Formula  Space group  System  Functional  Remark  Result
RuCu2  Fm-3m  on the lattice of CoCu2  GGA-PBEsol  doubtful  average DOS within approximately ±0.2 eV of the Fermi level 0.743 states/eV per atom; spin polarisation near the Fermi level -21.88 %
MgZn2  C2/c  -  r²SCAN  -  average DOS within approximately ±0.2 eV of the Fermi level 0.243 states/eV per atom
nickeline (NiAs)  P63/mmc  started as P63/mmc  r²SCAN  -  average DOS within approximately ±0.2 eV of the Fermi level 0.490 states/eV per atom
TaMoSe4  -  2D sheet, -1.2% biaxial strain in its plane  GGA-PBE  -  average DOS within approximately ±0.2 eV of the Fermi level 0.607 states/eV per atom
FeCo7  P-6m2  +1.6% biaxial strain in the (0001) plane, other dimensions held  GGA-PBEsol  -  average DOS within approximately ±0.2 eV of the Fermi level 0.975 states/eV per atom; spin polarisation near the Fermi level -64.12 %; highest spin moment of any atom 2.394 Bohr magnetons; mean in-plane stress σ_∥ (positive = tensile) 8.860 GPa
TaWMo  Fmm2  +3% uniaxial strain along [100], other dimensions held  GGA-PBE  -  average DOS within approximately ±0.2 eV of the Fermi level 0.514 states/eV per atom; average band velocity magnitude at E_F 6.959 10⁵ m/s; strain-induced change in total energy 18.46 meV per atom; uniaxial stress (+ tensile, − compressive) 11.50 GPa
ordered Co2Ge0.5Si0.5  P-6m2  -  AM05  -  average DOS within approximately ±0.2 eV of the Fermi level 1.068 states/eV per atom
ZrVN2  R-3m  on the lattice of ZrTiN2  DFT-LDA  -  average DOS within approximately ±0.2 eV of the Fermi level 0.549 states/eV per atom; average band velocity magnitude at E_F 4.246 10⁵ m/s